First-principles data

Crystal	Space group	Theory	Result
MgV₂O₅	Cmcm, No. 63	r²SCAN	onset of strong absorption (10 per μm) 3.196 eV; reflectance at 589 nm 15.34 %; refractive index at 589 nm 2.281; extinction coefficient at 589 nm 0.104; refractive index at 193 nm 2.229; extinction coefficient at 193 nm 1.342
Fe₂Pd₃Pt₂Ni	Pmm2, No. 25	MACE-MPA-0 (machine-learned potential)	lowest optical phonon at the zone centre (negative if imaginary) 69.54 cm⁻¹